Calculated properties

crystal; space group; functional; result
KF·2H2O; Pmc21; r2SCAN+rVV10; "c-axis hole mass m_h,c 3.9 m_0; m_h* along b 11 m_0; a-axis hole mass m_h,a 11 m_0"
rhombohedral strontium metagermanate; R-3; DFT-r2SCAN; "m_h* (ab plane) 2.4 m_0; c-axis hole mass m_h,c 6.9 m_0"
RbDy(SO4)2; Pnna; DFT-r2SCAN; "a-axis hole mass m_h,a 1.9 m_0; c-axis hole mass m_h,c 3.0 m_0"
Sr2CaWO6; C2/m; DFT-r2SCAN; "hole effective mass along a direction 10° from [10−1] 2.2 m_0; hole effective mass along a direction 24° from [101] 5.6 m_0; m_h* along b 6.0 m_0"
orthorhombic PbSr2BaS4; Imma; r2SCAN+rVV10; "a-axis hole mass m_h,a 0.70 m_0; m_h* along b 0.93 m_0; c-axis hole mass m_h,c 7.3 m_0"
orthorhombic HfCrAgSe4; Imma; DFT-r2SCAN; "m_h* along b 0.43 m_0; c-axis hole mass m_h,c 0.64 m_0; a-axis hole mass m_h,a 1.0 m_0"
monoclinic Rb3BAs2; C2/c; r2SCAN+rVV10; "hole eff. mass (10° from a) 1.7 m_0; hole effective mass at 10° from the normal to the ab plane 2.1 m_0; m_h* along b 3.0 m_0"
monoclinic CaZrP2O8; C2/m; DFT-r2SCAN; "m_h* along b 1.7 m_0; valence-band hole effective mass at an angle of 18° to c 12 m_0"
trigonal arsenous iodide; P-31m; r2SCAN+rVV10; "m_h* (ab plane) 1.2 m_0; c-axis hole mass m_h,c 1.9 m_0"
monoclinic TiPrCsSe4; P2_1/m; r2SCAN+rVV10; "m_h* along b 0.42 m_0; hole eff. mass (4° from a) 1.8 m_0; hole effective mass at 4° from the normal to the ab plane 7.5 m_0"
rhombohedral CaRb4Cl6; R-3c; r2SCAN+rVV10; "m_h* (ab plane) 19 m_0; c-axis hole mass m_h,c 24 m_0"
BaFeCl4; I4122; r2SCAN+U+rVV10; c-axis hole mass m_h,c 13 m_0
tetragonal InCu2O4; I4_1/a; DFT-r2SCAN; "m_h* (ab plane) 4.2 m_0; c-axis hole mass m_h,c 3.2 m_0"
triclinic C22H42; P-1; r2SCAN+rVV10; "hole eff. mass (4° from a) 2.4 m_0; hole effective mass m_h* at 5° from the b* axis 13 m_0"
triclinic NbYSrBaO6; P-1; DFT-r2SCAN; "hole effective mass along a direction 8° from [110] 3.2 m_0; valence-band hole effective mass at an angle of 8° to c 4.1 m_0; hole effective mass along a direction 3° from [1−10] 8.8 m_0"
monoclinic AcSbBr6; C2/m; r2SCAN+rVV10; "hole effective mass along a direction 4° from [10−1] 0.50 m_0; hole effective mass along a direction 3° from [101] 0.82 m_0; m_h* along b 3.5 m_0"
MnInMoF6; P-31c; r2SCAN+U; "m_h* (ab plane) 3.0 m_0; c-axis hole mass m_h,c 4.0 m_0"
monoclinic CrAgO2F2; P2_1/m; r2SCAN+U; "m_h* along b 2.4 m_0; valence-band hole effective mass at an angle of 5° to c 6.4 m_0; hole effective mass at 5° from the normal to the bc plane 12 m_0"
monoclinic MgAtBr; C2/m; r2SCAN+rVV10; "m_h* along b 0.26 m_0; hole effective mass at 22° from the normal to the ab plane 11 m_0; hole effective mass along [10−1] 38 m_0"
monoclinic Pb3Te2At2; C2/m; r2SCAN+rVV10; "m_h* along b 0.11 m_0; hole eff. mass (15° from a) 0.26 m_0; hole effective mass at 15° from the normal to the ab plane 5.5 m_0"
monoclinic CrBiRbCl6; C2; r2SCAN+U+rVV10; "hole effective mass along a direction 18° from [10−1] 5.1 m_0; hole effective mass along a direction 18° from [101] 36 m_0"
Cs2RbPu3F12; R-3m; DFT-r2SCAN; m_h* (ab plane) 30 m_0
orthorhombic CuK3Ge4; Pmmn; DFT-r2SCAN; "c-axis hole mass m_h,c 0.20 m_0; a-axis hole mass m_h,a 1.5 m_0"
monoclinic PuCdSr2O6; P2_1/c; DFT-r2SCAN; "m_h* along b 4.5 m_0; c-axis hole mass m_h,c 24 m_0"